DFT results

Compound  Theory  Remark  Result
BiSc0.75In0.25O3/Sr0.5Pb0.5SnO3 heterojunction (substrate: BiSc0.75In0.25O3(001))  a dielectric-dependent hybrid + SOC  -  Ev(first layer) - Ev(second layer) 0.316 eV; calculated bandgap of the first layer 3.490 eV; calculated bandgap of the second layer 3.318 eV
R-3m MoB2(10-14) on Fdd2 Ba3P4(010)  r²SCAN+rVV10  -  minimum atom–atom distance between film and substrate 1.98 Å; interface dipole potential 2.26 eV
In(101) on CeO2(111) (fluorite structure)  r²SCAN+rVV10  -  interfacial distance 2.37 Å
NaCl-type ThSe(100)/ReO3-type ScF3(100)  r²SCAN+rVV10  this method failed a lab check: work of separation  separation work 0.70 J/m²
NiSi2/Si(111) Schottky junction, with interfacial H  r²SCAN with HSE06 band edges  this method failed its lab check  electron injection barrier 0.45 eV; hole injection barrier 0.67 eV
rhombohedral KPrS2(10-14)/rhombohedral B6As(10-11)  r²SCAN+rVV10  -  minimum atom–atom distance between film and substrate 1.91 Å; interface dipole potential -2.35 eV
Cu3Au(111) on NaTaO3(120) (orthorhombic perovskite structure)  r²SCAN+rVV10  -  interfacial distance 1.97 Å
crystalline Ag deposited on HfSiO4  r²SCAN with HSE06 band edges  a learned potential made the glass; doubtful  hole injection barrier 4.355 eV
amorphous Mg0.9P0.1O1.15 on GaN  r2SCAN  a learned potential made the glass  dielectric layer mass density 2.793 g cm⁻³; insulator's high-frequency relative permittivity ε∞ 2.703
Zr0.6Hf0.4O2 on 4H-SiC  dielectric-dependent PBE0  a learned potential made the glass  calculated band-gap energy of the gate insulator 5.632 eV
Mo/InAlP2(110) Schottky junction  r²SCAN with HSE06 band edges  this method failed a lab check: a barrier's change between two contacts on one III–V crystal; this method failed a lab check: a barrier's change between two nitrides or other such compounds on Si or Ge  electron injection barrier 0.97 eV; hole injection barrier 1.26 eV
Pmmn CuTe(001) on P63mc CdSe(11-20)  r²SCAN+rVV10  this method failed a lab check: work of separation  separation work 0.22 J/m²
crystalline Ti3HfN4 on amorphous HfSiO4  r²SCAN with HSE06 band edges  a learned potential made the glass; doubtful  hole injection barrier 4.937 eV
cubic Ar(110)/cubic Mg2Ge(110) heterojunction  r²SCAN+rVV10 with HSE06 band edges  -  Ev(film) - Ev(substrate) -6.98 eV; Ec(film) - Ec(substrate) 3.01 eV
Rh2Si/O-terminated diamond(110) Schottky junction  r2SCAN  -  interface energy E_int -0.21 J/m²
LaGaO3/AgSbO3 heterojunction (substrate: AgSbO3(001))  a dielectric-dependent hybrid + SOC  -  Ev(first layer) - Ev(second layer) -0.795 eV; calculated bandgap of the first layer 5.786 eV; calculated bandgap of the second layer 1.001 eV
Co3Sc on amorphous ZrO2  r²SCAN with HSE06 band edges  a learned potential made the glass; doubtful  hole injection barrier 4.114 eV
tetragonal CrO2(101)/hexagonal Ta3AlC2(0001)  r²SCAN+rVV10  -  separation work 4.93 J/m²; minimum atom–atom distance between film and substrate 1.97 Å; contact potential difference Φ(film) − Φ(substrate) 0.73 eV
α-Ti3SiC2(0001)/cuprite Cu2O(111)  r²SCAN+rVV10  this method failed a lab check: work of separation  separation work 5.46 J/m²
cubic BN(110)/monoclinic Nb2O5(100) heterojunction  r²SCAN+rVV10 with HSE06 band edges  -  Ev(film) - Ev(substrate) 1.84 eV; Ec(film) - Ec(substrate) 3.53 eV
Bi on In2AsP(110)  r2SCAN  -  interface energy E_int 0.57 J/m²
tetragonal ZrSiSe(001)/monoclinic Zn2V2O7(110)  r²SCAN+rVV10  this method failed a lab check: work of separation  separation work 0.29 J/m²
face-centered cubic Rh(111)/orthorhombic BaZnOS(010) Schottky contact  r²SCAN+rVV10 with HSE06 band edges  this method failed a lab check: a barrier's change between two metals on one substrate  electron injection barrier 0.88 eV; hole injection barrier 2.50 eV
hexagonal WC(10-10)/B2 TlCl(110)  r²SCAN+rVV10  this method failed a lab check: work of separation  separation work 0.47 J/m²